Simulation summary

compound & symmetry & system & theory & remark & result \\
\hline
cobalt aluminide & Pm-3m, no. 221 & F_i diffusion, at the highest-energy saddle point for 3D diffusion, F coordinated by 2 Al and 3 Co & r2SCAN & run without spin, though r2SCAN would give the crystal moments; rough, from a coarse k-mesh & relaxation volume 14.2 Å³ \\
amorphous In-Ga-Zn oxide (In:Ga:Zn = 1:2:1) & - & Ga atom (with a share of the trapped electrons; neighbours O at 1.88, 1.92 and 2.06 Å; nearest metal Ga at 2.61 Å; 1.63 Å from the defect) at an O vacancy (charge 0; the missing O was bonded to 3 Ga; nearest metals Ga at 1.6 Å, Ga at 1.8 Å, Ga at 2.4 Å, Zn at 2.7 Å and Ga at 3.5 Å) & LAK ΔSCF on r2SCAN geometries & not checked against measurements; a learned potential made the glass & core-level Ga 2p binding-energy shift (relative to its element's mean in the defect-free film) -0.01 eV \\
interstitial Cl in amorphous In-Ga-Zn oxide (In:Ga:Zn = 2:1:2) & - & charge -1, as a chloride ion, with Cl bonded to Zn at 2.33 Å, In at 2.78 Å & r2SCAN & a learned potential made the glass & highest harmonic wavenumber of the defect's atoms, with the host held 242 cm-1; Bader charge of that Cl -0.68 e \\
ruthenium & P63/mmc, no. 194 & brittle cleavage parallel to the (0001) crystallographic plane, fracture between adjacent planes of atoms initially 2.13 Å apart & r2SCAN+rVV10 on r2SCAN geometries & not checked against measurements & relaxed work of separation (both faces together, in the 1×1 cell) 6.50 J/m²; rigid work of separation (both faces together, unrelaxed) 6.70 J/m²; peak traction (in rigid separation, estimated at r2SCAN's peak opening) 42.1 GPa \\
amorphous In-Ga-Zn oxide (In:Ga:Zn = 4:2:3) & - & Ga atom (neighbours O at 1.85, 1.85 and 1.89 Å; H at 1.60 Å; nearest metal Zn at 2.89 Å; 1.6 Å from the defect) at interstitial H (charge -1; as H on metal; nearest metals Ga at 1.6 Å, Zn at 2.0 Å, In at 2.7 Å, Zn at 3.0 Å and Zn at 3.3 Å) & HSE06 on r2SCAN geometries & such values missed their lab check; a learned potential made the glass; usually not the lowest form at this charge; the sign means little, as η is near 1 & quadrupole coupling C_Q of ⁷¹Ga 27.1 MHz; field-gradient asymmetry η 0.92 \\
*MoOCl4 → *MoOCl3 + *Cl on Mo3Si(110) (Si-terminated) & - & - & rev-vdW-DF2 & this method puts whole depositions too far uphill & reaction energy (each species adsorbed separately) -0.45 eV \\
gas-phase reaction IrI3 + NH3 → IrI2(NH2) + HI & - & - & PBE0-D3(BJ) & not checked against measurements; a ground state's spin is unsure & reaction enthalpy at 298 K 52.4 kJ/mol; reaction entropy at 298 K and 1 bar -15 J/(mol K) \\
amorphous In-Ga-Zn-O (In:Ga:Zn = 3:1:2) & - & O atom (bonded to 3 In and 1 Zn; 3.46 Å from the defect) at an O vacancy holding one H (charge +1; as H on metal; the missing O was bonded to 4 In; nearest metals In at 2.0 Å, In at 2.3 Å, In at 2.4 Å, In at 2.4 Å and In at 3.4 Å) & r2SCAN & such values missed their lab check; a learned potential made the glass; the structure isn't a minimum in HSE06; includes a lasting rearrangement of the glass & quadrupole coupling C_Q of ¹⁷O -1.26 MHz; field-gradient asymmetry η 0.79 \\
ion-pair production in the gas phase (e + SiCl2(NH2) → SiCl2⁺ + NH2⁻ + e) & - & - & PBE0-D3(BJ)//ωB97X-D3(BJ) & not checked against measurements & thermochemical threshold energy at 0 K 11.75 eV \\
fully strained Al0.25Ga0.75N on (0001) GaN & - & Al atom (bonded to 3 N at 1.88 to 1.89 Å; 1.9 Å from the defect's centre; 1.0 Å into the Al0.25Ga0.75N from the interface at the N face (000-1) of GaN) at an N vacancy (charge 0; spin moment 1 μB; 0.9 Å into the GaN from the interface at the N face (000-1) of GaN) in a stack & PBEsol ΔSCF on HSE06 geometries & atoms' shifts narrowly missed their lab check; one small model of the interface; the alloy is an ordered stand-in; includes a move of the unpaired electrons, which photoemission may not show; the frozen core made Al's shifts 12% off in test molecules & final-state (screening) part of the Al 2p shift (relative to the same atom without the defect) -0.63 eV \\
a-SiO2 with an OH site density of 4.1 sites/nm² & - & (benzene)(1,3-cyclohexadiene)ruthenium adsorbed on a full inhibitor layer of (dimethylamino)trimethylsilane (bound by SiMe3(NMe2) + H* → SiC3H9* + C2H7N; 2.8 per nm²), 1.45 nm² periodic slab model & transition-state theory on ωB97M-V//r2SCAN+rVV10 & not checked against measurements; one patch of a glass that a learned potential made; the slab has a lower form; with estimated vibrations & Arrhenius activation energy of molecular desorption (250 °C) 0.66 eV; log10 of the rate constant of molecular desorption in s⁻¹ (150 °C) 10.1; log10 of the rate constant of molecular desorption in s⁻¹ (250 °C) 11.6; log10 of the rate constant of molecular desorption in s⁻¹ (350 °C) 12.6 \\
gas-phase dissociation SiMe(OMe) → SiMe + OCH3 & - & - & CCSD(T)//ωB97X-D3(BJ) & not checked against measurements & bond dissociation energy at 0 K 4.76 eV \\
Mo/N-terminated β-Mo2N(001) with an adsorbed layer of (CH3)3CN & - & periodic surface cell of 1.08 square nanometres & RPBE//rev-vdW-DF2 & not checked against measurements & mean formation energy per adsorbate (0.9 per nm², against CH4(g), NH3(g) and H2(g)) 3.39 eV; mean formation energy per adsorbate (1.9 per nm², against CH4(g), NH3(g) and H2(g)) 3.49 eV; mean formation energy per adsorbate (2.8 per nm², against CH4(g), NH3(g) and H2(g)) 3.89 eV; mean formation energy per adsorbate (3.7 per nm², against CH4(g), NH3(g) and H2(g)) 4.09 eV \\
5-atom ruthenium cluster on the (110) surface of tungsten & - & most stable horizontal arrangement & r2SCAN+rVV10 & - & shortest Ru-Ru distance within the cluster 2.84 Å; shortest distance to a surface W atom 2.38 Å; net Bader charge on the cluster -2.88 e; net Hirshfeld spin moment on the cluster 0.0 μB; adhesion energy against the free cluster frozen in this shape (positive if bound) 27.68 eV \\
P substituting for Sc at the coincidence interface of Al3Sc(111) with N-terminated WC-type TaN(0001) & - & one solute atom per 0.87 nm², matched at 1:4 surface cells, rotated by 0°, TaN strained by -1.6% and -1.6% & RPBE & not checked against measurements; an idealized interface, with no sites tried inside the TaN & segregation energy from a substitutional site in bulk Al3Sc (negative if bound) (most stable site) -0.60 eV \\
atomic F adsorbed on fluorinated monoclinic ZrO2(-111), with 18.0 F per nm² & - & at an adsorbate coverage of 0.75 per square nanometre & r2SCAN+rVV10 & the surface is metastable, as it has a lower form; a bond of the surface opens & net Bader charge on the adsorbate -0.72 e; vacuum level shift on adsorption -0.35 eV; magnitude of the adsorbate's Hirshfeld spin moment 0.01 μB \\
Cu2O(100) with a bridging OH density of 5.6 nm⁻², as a model of the native oxide on Cu & - & reaction C5H7O2* + H2 → Hacac + H* at a full inhibitor layer of acetylacetone (enol) (bound by Hacac + OH* → C5H7O2* + H2O; 2.8 per nm²), 1.43 nm² periodic slab model & rev-vdW-DF2//r2SCAN+rVV10 & r2SCAN+rVV10 missed its lab check on layers' densities and losses; a higher saddle may lie on the way & activation barrier (from the adsorbed state) 0.97 eV; transition-state energy (relative to the separated reactants) 0.92 eV \\
TiN (100), bare & - & reaction [C4H9S]* + MoF6 → F* + [C4H9S]MoF5 at a full inhibitor layer of butanethiol (bound by BuSH → C4H9S* + ½ H2; 5.6 per nm²), less one molecule per cell,, supercell area 1.78 nm², p_gas = 10 Pa & transition-state theory on optB88-vdW//r2SCAN+rVV10 & not checked against measurements; from a constrained structure, not a true saddle; the adsorbed precursor is ionized, so this holds only at about one per cell; the products lie above the transition state; the reference layer relaxed to a lower form; the top may be a constrained point on the way into the layer; with estimated vibrations & log10 of the rate constant of the reaction from the adsorbed state in s⁻¹ (400 °C) 10.5 \\
one Li atom on free-standing single-layer h-BN with a one-ring hole of six atoms, mono-H-terminated at its 6 rim atoms & - & - & rev-vdW-DF2 on r2SCAN+rVV10 geometries & not checked against measurements & barrier to pass through the sheet from where it lands 0.47 eV \\
melt-quenched amorphous InGaZnO4 (quench rate 3 K/ps) & - & 24 Zn atoms, sample 5, generated by quenching, no defect introduced & r2SCAN with semicore states & such values missed their lab check; a learned potential made the glass & mean size of the quadrupole coupling C_Q of ⁶⁷Zn (over all) 22.6 MHz; mean size of the quadrupole coupling C_Q of ⁶⁷Zn (over the 15 bonded to 4 O) 23.8 MHz; mean size of the quadrupole coupling C_Q of ⁶⁷Zn (over the 9 bonded to 5 O) 20.5 MHz \\
H-terminated Si(001)-(2×1) & - & reaction Si3H8(g) + H* → SiH3* + Si2H6(g) (exchange with a surface group; the molecule's Si atom gives one of its own H atoms to the leaving group, and takes the surface's) at a surface Ge atom next to Si, 2.36 nm² simulation cell & transition-state theory on rev-vdW-DF2//r2SCAN+rVV10 & not checked against measurements & log10 of the rate of crossing the barrier in s⁻¹ (from the gas at 1 Torr, per free site, 400 °C) -8.1; log10 of the rate of crossing the barrier in s⁻¹ (from the gas at 1 Torr, per free site, 600 °C) -5.9; log10 of the rate of crossing the barrier in s⁻¹ (from the gas at 1 Torr, per free site, 800 °C) -4.6; log10 of the rate of crossing the barrier in s⁻¹ (from the gas at 1 Torr, per free site, 1000 °C) -3.6; log10 of the rate constant of crossing the barrier in s⁻¹ (from the adsorbed state, 400 °C) 0.9; log10 of the rate constant of crossing the barrier in s⁻¹ (from the adsorbed state, 600 °C) 3.6 \\
an isolated pair of neutral Kr and Ag atoms & - & lowest electronic state found, relative to the separate atoms & scalar-relativistic MP2 & not checked against measurements & interaction energy (1.1 Å apart) 123.0 eV; interaction energy (1.2 Å apart) 79.32 eV; interaction energy (1.3 Å apart) 52.00 eV; interaction energy (1.4 Å apart) 34.39 eV; interaction energy (1.5 Å apart) 22.82 eV; interaction energy (1.6 Å apart) 15.14 eV \\
α-alumina & - & oxygen monovacancy, charge +1, spin 1/2, about C2 symmetry, nucleus: Al with 5 O at 1.79 to 1.96 Å, 2.94 Å from the atom with the most spin, mean of 2 alike & r2SCAN on HSE06 geometries & the isotropic part lacks core polarization & isotropic ²⁷Al hyperfine coupling a 30.2 MHz; axial ²⁷Al hyperfine coupling b (A∥ = a + 2b) 5.68 MHz \\
gaseous Sn(OMe)4 & - & - & PBE0-D3(BJ) & - & dipole moment 0.05 D; HOMO energy -7.98 eV; calculated HOMO-LUMO gap 6.52 eV; zero-point energy 436.4 kJ/mol; standard entropy at 298 K 518 J/(mol K); harmonic wavenumber of the strongest infrared band 1099 cm-1 \\